At the r²SCAN+rVV10 level, a free-standing HfO2 slab (parent phase: polar orthorhombic Pca21, orientation: (101), cation layers: 8) (polar axis c, with 1 HF taken up on each face per 36 Å² cell) (remark: not checked against measurements; includes the effect of the field from its faces' net charge; it may have no barrier to the lower form; only metastable) shows a slab energy in excess of the bulk crystal and free HF at 0 K, divided by the total area of both surfaces of 1.005 J m-2, a relative energy ΔE taking the bulk m-phase (P21/c) and isolated HF at 0 K as zero of 330.1 meV per cation and an E − E_min (E_min: lowest energy found for this film) of 41 meV per cation.